Computed values

MnFe2Ge3 (Cmmm), Re as a dilute alloying solute by DFT-r2SCAN -> heat of solution of Re 0.28 eV, heat of solution of Re at saturation 0.28 eV, change of volume by one atom of Re 7.4 Å³
SrPd2Bi2 (P2_1/m), (1 1 -2)-oriented surface by r2SCAN+rVV10 -> work function 3.99 eV
NbRe (Cmmm), Ca as a dilute alloying solute by DFT-r2SCAN -> heat of solution of Ca 2.73 eV, heat of solution of Ca at saturation 2.73 eV, change of volume by one atom of Ca 3.5 Å³
PrNiB4 (I4/mmm), (111) surface by DFT-r2SCAN (remark: on (111), with the saddle 0.58 eV below the gas) -> barrier to splitting gaseous H2S in r2SCAN 0.00 eV
HgIn4As4Se (R3m) by HSE06+D3 -> magnetic moment 0.00 μB/atom
TbPdGa2 (Cmcm), (010) surface by RPBE -> adsorption energy of H by RPBE 0.00 eV, adsorption energy of S by RPBE -1.86 eV, adsorption energy of H less that of S by RPBE 1.86 eV
Ba3Te2O9 (P6_3/mmc), K_{Ba} by r2SCAN, against HSE06's band edges -> defect's donor level, below the conduction-band bottom 3.79 eV, defect's acceptor level, above the valence-band top 0.88 eV, defect's deepest level, from the nearer band edge 0.88 eV, peak of the defect's emission 2.38 eV, defect's classical barrier to capture 1.16 eV
orthorhombic CaNbO3, (1 0 0)-oriented surface by DFT-r2SCAN -> work function 2.90 eV
Ag2CdSnTe2Se2 (C2) by r2SCAN+rVV10 -> shear modulus 12 GPa, Young's modulus 32 GPa
wurtz-stannite AgCd2GaS4, (1 2 0)-oriented surface by DFT-r2SCAN -> surface energy 0.39 J/m2
Hf2AlC MAX phase (P63/mmc), (0001) surface by RPBE -> adsorption energy of O by RPBE -3.17 eV, adsorption energy of C by RPBE 1.43 eV, adsorption energy of C less that of O by RPBE 4.60 eV
YZnGa (P63/mmc) by DFT-r2SCAN -> volume 20.1 Å³/atom